Computed values

We ran rev-vdW-DF2 on AlBr₃* → AlBr₂* + Br* on W(110) (remark: this method missed its lab check) and found that its TS energy vs. gas-phase reactant is -2.77 eV.
We ran RPBE//rev-vdW-DF2 on SiCl₃CH₃(ads) → CH₃(ads) + SiCl₃(ads) on IrSi(011) with Si termination, axes b < a < c (remark: only an estimate, as no saddle converged) and found that its TS energy vs. gas-phase reactant is 1.91 eV.
We ran RPBE//rev-vdW-DF2 on the reaction Mo(PhEt)2* → Mo(cyclo[C(CHCH3)CHCHCHCHCH])(PhEt)* + H* on Mo(110) precovered with 4.6 H per nm² (1.75 nm² cell, PhEt: ethylbenzene) (remark: any barrier to entering the layer is left out) and found that its TS energy vs. gas-phase reactant is 0.81 eV.
When the reaction Ru(C6H6)(chd)* → Ru(cyclo[CH2CHCHCHCHCH])(C6H6)* + H* on Ru(0001) precovered with 5.0 O per nm² (1.59 nm² cell, chd: 1,3-cyclohexadiene) is calculated with rev-vdW-DF2 (remark: this method missed its lab check on clean surfaces' barriers; any barrier to entering the layer is left out), the TS energy vs. gas-phase reactant is -0.26 eV.
We ran RPBE//rev-vdW-DF2 on Rh(acac)3* → Rh(acac)2* + acac* on O-precovered Rh(111) (5.1 O/nm²) (1.57 nm² cell, acac: acetylacetonate) (remark: any barrier to entering the layer is left out; DFT didn't follow the whole path) and found that its TS energy vs. gas-phase reactant is 3.72 eV.
We ran RPBE//rev-vdW-DF2 on AlFI₂* → AlI₂* + F* on Al/Co-terminated CoAl(110) (remark: the barrier may be too low, as DFT didn't follow the whole path) and found that its TS energy vs. gas-phase reactant is -0.29 eV.
When the reaction Ir(MeCp)(chd)* → Ir(chd)* + (MeCp)* on Ir(111) (chd: 1,3-cyclohexadiene) is calculated with RPBE//rev-vdW-DF2 (remark: the path may rise further; only an estimate, as no saddle converged), the TS energy vs. gas-phase reactant is 1.55 eV.
We ran rev-vdW-DF2 on SiH₂Cl₂* → SiH₂Cl* + Cl* on Si-terminated C54-TiSi₂(111) with 8.8 Br/nm² preadsorbed (simulation cell of 1.36 nm² in the surface plane) (remark: this method missed its lab check on clean surfaces' barriers; the layer has a lower arrangement that the search missed; the surface itself rearranges; counts from the reactant's rearranged layer; the top may be too high, as its layer is in a higher form than the reactant's; the search may have missed a lower arrangement of the layer; may include a further rebuilding of the surface; the layer is metastable; only an estimate, as no saddle converged) and found that its TS energy vs. gas-phase reactant is 2.54 eV.
When the reaction Al(iPr-amd)I2* → AlI2* + iPr-amd* on Al-terminated θ-CuAl2(001) (iPr-amd: N,N'-diisopropylacetamidinate) is calculated with RPBE//rev-vdW-DF2 (remark: the saddle has no imaginary mode on a rigid slab; the surface itself rearranges; further bonds break past the saddle), the TS energy vs. gas-phase reactant is 2.17 eV.
We ran r2SCAN+rVV10//rev-vdW-DF2 on Al(C₂H₅)₂Br* → Al(C₂H₅)₂* + Br* on the Al-terminated Al₃Ti(110) surface (remark: the same calculation in rev-vdW-DF2 missed its lab check; only an estimate, as no saddle converged; a reactant or product has no intact minimum) and found that its TS energy vs. gas-phase reactant is -1.51 eV.
When the reaction Si3H8* → SiH3SiHSiH3* + H* on Ru/Si-terminated CsCl-type RuSi(110) precovered with 1.2 dmbd per nm² (1.7 nm² cell, dmbd: 2,3-dimethylbutadiene) is calculated with r2SCAN+rVV10//rev-vdW-DF2 (remark: the same calculation in rev-vdW-DF2 missed its lab check on clean surfaces' barriers; the surface itself rearranges), the TS energy vs. gas-phase reactant is -3.25 eV.
When the reaction HiPr-amd* → iPr-amd* + H* on Co/Si-terminated CoSi(100) (HiPr-amd: N,N'-diisopropylacetamidine, iPr-amd: N,N'-diisopropylacetamidinate) is calculated with RPBE//rev-vdW-DF2, the TS energy vs. gas-phase reactant is 0.56 eV.
We ran optB88-vdW//rev-vdW-DF2 on the surface reaction SiI₃N(C(CH₃)(NCH₃))(CH₃)(ads) → SiI₂N(C(CH₃)(NCH₃))(CH₃)(ads) + I(ads) on RhSi(011) (MnP structure, Si termination, b < a < c) (remark: the same calculation in rev-vdW-DF2 missed its lab check) and found that its TS energy vs. gas-phase reactant is -1.66 eV.
When the fragmentation of surface-bound Mo(CO)₆ into surface-bound Mo(CO)₅ and CO on the silicon-terminated (101̄1) face of MoSi₂ in its hexagonal form is calculated with RPBE//rev-vdW-DF2, the TS energy vs. gas-phase reactant is 1.60 eV.
We ran rev-vdW-DF2 on the elementary step AlH₂F* → AlH₂* + F* on the Al-terminated (110) surface of γ-TiAl (remark: this method missed its lab check) and found that its TS energy vs. gas-phase reactant is -1.38 eV.
When Al(C₂H₅)₃(ads) → Al(C₂H₅)₂(ads) + C₂H₅(ads) on RuAl(100) (Al termination, O precoverage 15.8 nm⁻²) (simulation cell of 1.07 nm² in the surface plane) is calculated with optB88-vdW//rev-vdW-DF2 (remark: the same calculation in rev-vdW-DF2 missed its lab check on clean surfaces' barriers; the surface itself rearranges; may include a further rebuilding of the surface), the TS energy vs. gas-phase reactant is -2.16 eV.
We ran optB88-vdW//rev-vdW-DF2 on the reaction HCl* → Cl* + H* on Si-terminated CoSi2(111) precovered with 10.8 O per nm² (simulation cell of 1.12 nm² in the surface plane) (remark: the same calculation in rev-vdW-DF2 missed its lab check on clean surfaces' barriers; the layer has a lower arrangement that the search missed; the surface itself rearranges; the layer rearranges into a lower form than its reference; may include a further rebuilding of the surface; only an estimate, as no saddle converged; a reactant or product has no intact minimum) and found that its TS energy vs. gas-phase reactant is -0.32 eV and its transition-state energy relative to that on the clean surface, both referenced to the gas phase is -0.33 eV.